{"compound": "substitutional Cl–V_Rh pair diffusion along the Σ3 (111)[1-10] symmetric tilt grain boundary in CsCl-type RhAl", "method": "GGA-PBEsol", "remark": "not checked against measurements; a path might leave an antisite behind", "migration barrier (along [1-10]) [eV]": 1.99, "migration barrier (along [11-2]) [eV]": 1.99, "migration barrier in the easiest direction minus the bulk's [eV]": -1.71, "migration barrier in the easiest direction minus the bulk's, plus the segregation energy [eV]": -3.29}
{"compound": "rhombohedral LaAlO3", "space_group": "R-3c", "system": "Ru interstitial defect (Ru_i)", "method": "DD-RSH-CAM", "remark": "a lower state may be missing; this method missed its lab check on levels", "emission width at 300 K (electron capture at charge +2) [eV]": 0.72}
{"compound": "reaction Ru(C6H6)(chd)* → Ru(cyclo[CH2CHCHCHCHCH])(C6H6)* + H* on Al-terminated RuAl(100) precovered with 1.9 CH3CH(CH2)CH3 per nm²", "system": "1.61 nm² cell, chd: 1,3-cyclohexadiene", "method": "harmonic transition-state theory on r²SCAN+rVV10//rev-vdW-DF2", "remark": "the same calculation in rev-vdW-DF2 missed its lab check on clean surfaces' barriers; may be too fast, as any rise to the separated fragments isn't counted", "log10 of the forward rate constant in s⁻¹ (200 °C)": 4.1, "log10 of the forward rate constant in s⁻¹ (300 °C)": 5.7, "log10 of the forward rate constant in s⁻¹ (400 °C)": 6.8, "log10 of the reaction probability per collision from the gas (300 °C, if the layer doesn't block it)": -6.7}
{"compound": "amorphous Ga-Zn oxide (Ga:Zn = 2:1)", "system": "Ga atom (bonded to 4 O; to 5 O without the defect; 2.50 Å from the defect) at an O vacancy (charge +2; the missing O was bonded to 2 Ga and 1 Zn; nearest metals Zn at 1.9 Å, Ga at 2.5 Å, Ga at 2.8 Å, Ga at 2.8 Å and Ga at 3.2 Å)", "method": "r2SCAN meta-GGA", "remark": "such values missed their lab check; a learned potential made the glass; the sign means little, as η is near 1", "quadrupole coupling C_Q of ⁷¹Ga [MHz]": 6.0, "field-gradient asymmetry η": 0.98}
{"compound": "non-crystalline Si2N2O", "system": "reaction Si-O + H2S → Si-SH + H-O of one molecule with one Si-O bond, one bond selected for low ETS, r = 1.63 Å, θ(Si–O–Si) = 122°, nearest neighbors of attacked Si: 3 O and 1 N, of leaving O: 2 Si", "method": "rev-vdW-DF2 on r²SCAN+rVV10 geometries", "remark": "not checked against measurements; a learned potential made the glass", "energy of the molecule beside the bond before it reacts (relative to the free gas and the empty glass) [eV]": 0.09}
{"compound": "p(2×2) asymmetric-dimer reconstruction of clean Si(100)", "system": "O atom (bonded to Mo, and to Si of the surface; O-Mo 1.89 Å, O-surface Si 1.68 Å) of intact adsorbed MoO2Cl2, 0.85 nm⁻² coverage", "method": "PBEsol ΔSCF on r²SCAN+rVV10 geometries", "remark": "not checked against measurements; at best metastable, as a reacted form is lower; less sure, as electrons probably drifted into a level that the hole pulls down", "core-level O 1s binding-energy shift (relative to O bonded to Mo in gaseous MoO2Cl2) [eV]": -2.27}
{"compound": "SiO2 on Si0.75Ge0.25(001) strained to Si", "system": "Si dangling bond (backed by two Si and one Ge, a model of the Pb1 centre) near the interface, 1.0 Å into the Si0.75Ge0.25 from interface 1, total charge 0, reaction: Si-H → bare Si + H on a nearby anion", "method": "HISS + transition-state theory with a kT/h prefactor", "remark": "one path at one site in one model; the same calculation in HSE06 missed its lab check", "log10 of the zero-point-corrected forward rate per second (at 125 °C)": -24.7, "log10 of the zero-point-corrected forward rate per second (at 400 °C)": -9.1, "log10 of the zero-point-corrected reverse rate per second (at 125 °C)": 10.1, "log10 of the zero-point-corrected reverse rate per second (at 400 °C)": 11.5}
{"compound": "fluorinated α-Al2O3(0001) with 15.3 F/nm²", "system": "ligand transfer F* + TiCl4 → Cl* + TiFCl3, which hands Cl to a top Al atom (originally bonded to 3 O and 3 F; already with 2 Cl in place of as many F), surface unit cell of 1.37 nm²", "method": "HSE06-D3(BJ)//r²SCAN+rVV10", "remark": "not checked against measurements; a surface atom is also pulled from its site; the product has a lower form", "reaction energy (from the separated reactants to the separated products) [eV]": 2.26, "desorption energy of the gaseous product [eV]": 1.38}